Crystal & Symmetry & Functional & Reflectivity (450 nm) [%] & Reflectivity (550 nm) [%] & Reflectivity (633 nm) [%] & Reflectivity (650 nm) [%] \\
\hline
Al3Au4Ca2Sn & P-4m2 & DFT-r2SCAN & 54 & 69 & 68 & 66 \\
Au6GeMg & I4/mmm & DFT-r2SCAN & 60 & 60 & 68 & 69 \\